Calculated properties

Crystal & Space group & Theory & Magnetic-ion character at the poorer band edge in DMFT, set to 0 if gapless or if a wide band determines the gap [%] \\
\hline
rutile MoO2 & P42/mnm & PBEsol+DMFT at 600 K & 0.0 \\